Computed values

NaBiHf2O6 [R3] / DFT (PBEsol) (remark: without LO-TO splitting) / highest-frequency Γ mode without LO–TO splitting 782 1/cm
NbIrCo2 [P4/mmm], +0.8% equibiaxial strain in (110) / PET-OMat-S (machine-learned potential) (remark: without LO-TO splitting) / highest-frequency Γ mode without LO–TO splitting 220 1/cm
Ba2CaSeO6 [Fm-3m] / DFT (PBEsol) (remark: without LO-TO splitting) / highest-frequency Γ mode without LO–TO splitting 705 1/cm
Mg3HgZn4Se8 [P3m1] / DFT (r2SCAN) (remark: without LO-TO splitting) / highest-frequency Γ mode without LO–TO splitting 330 1/cm
Rb2GeF4Br2 [I4/mmm], +2.25% (100) biaxial strain, out-of-plane dimension fixed / DFT (r2SCAN) (remark: without LO-TO splitting) / highest-frequency Γ mode without LO–TO splitting 578 1/cm
MgCoGe [P4/nmm], +1.5% equibiaxial strain in (001) / optPBE-vdW (remark: without LO-TO splitting) / highest-frequency Γ mode without LO–TO splitting 270 1/cm
NaLi2S9 [Imm2] / DFT (PBEsol) (remark: without LO-TO splitting) / highest-frequency Γ mode without LO–TO splitting 548 1/cm
ordered Mg0.25Cd0.25Zn0.5S [P-42m], -2% equibiaxial strain in (001) / hybrid DFT (HSE06) (remark: without LO-TO splitting) / highest-frequency Γ mode without LO–TO splitting 364 1/cm
Mg2Zn3Al [R-3m], +1.6% equibiaxial strain in (0001) / hybrid DFT (HSE06) (remark: doubtful: the k-mesh, or the interpolation on it, may be too coarse; without LO-TO splitting) / highest-frequency Γ mode without LO–TO splitting 348 1/cm
SrAg [R-3m] / PET-MAD-S 1.6 (machine-learned potential) (remark: without LO-TO splitting) / highest-frequency Γ mode without LO–TO splitting 159 1/cm
Al5N2As3 [Imm2], at the lattice parameters of Ga5N2As3 / DFT (PBEsol) (remark: without LO-TO splitting) / highest-frequency Γ mode without LO–TO splitting 660 1/cm
TiV2CN2 [P3m1] / PET-OMat-S (machine-learned potential) (remark: without LO-TO splitting) / highest-frequency Γ mode without LO–TO splitting 719 1/cm
HfPtS2Se2 [P-3m1] / rVV10 (remark: without LO-TO splitting) / highest-frequency Γ mode without LO–TO splitting 304 1/cm
Nb2MoAu [Fm-3m] / DFT (LDA) (remark: without LO-TO splitting) / highest-frequency Γ mode without LO–TO splitting 203 1/cm
beta-tin, +0.5% axial strain in the [001] direction / GFN1-xTB (tight binding) (remark: without LO-TO splitting) / highest-frequency Γ mode without LO–TO splitting 207 1/cm; vs measured: Sn (β-Sn, I41/amd): highest zone-centre phonon 126.6 cm⁻¹ (Γ5 mode, zero-pressure value of fit to pressure data, Raman spectroscopy)
ordered Mg0.25Zn0.25Hg0.5S [Cm] / DFT (PBEsol) (remark: without LO-TO splitting) / highest-frequency Γ mode without LO–TO splitting 338 1/cm
Ni3Sn4 [C2/m], at 10 GPa / PET-OMat-S (machine-learned potential) (remark: without LO-TO splitting) / highest-frequency Γ mode without LO–TO splitting 283 1/cm
ScPt2Zn [I4/mmm], -1.5% axial strain in the [100] direction / MACE-MPA-0 (machine-learned potential) (remark: without LO-TO splitting) / highest-frequency Γ mode without LO–TO splitting 251 1/cm
ordered CuGa0.5Al0.5S1.5Se0.5 [P1] / DFT (PBEsol) (remark: without LO-TO splitting) / highest-frequency Γ mode without LO–TO splitting 427 1/cm
NaLiS [F-43m] / PBEsol+D3(BJ) (remark: without LO-TO splitting) / highest-frequency Γ mode without LO–TO splitting 309 1/cm
ordered Hg0.2Zn0.8Te [R3m], at 2 GPa / Stillinger-Weber (force field) (remark: without LO-TO splitting) / highest-frequency Γ mode without LO–TO splitting 285 1/cm
Nb2SbAu9 [P-3m1] / MACE-MPA-0 (machine-learned potential) (remark: doubtful: it relaxed to a cell whose proportions differ from the given one's by over 8%; without LO-TO splitting) / highest-frequency Γ mode without LO–TO splitting 138 1/cm
Y3Al2InN6 [C2/m], at the lattice parameters of Y3Sc2InN6 / r2SCAN+D3(BJ)-ATM (remark: without LO-TO splitting) / highest-frequency Γ mode without LO–TO splitting 654 1/cm
Ba2LaRuO6 [P-1] / SevenNet-l3i5+D3(BJ) (machine-learned potential) (remark: not the ground state; without LO-TO splitting) / highest-frequency Γ mode without LO–TO splitting 706 1/cm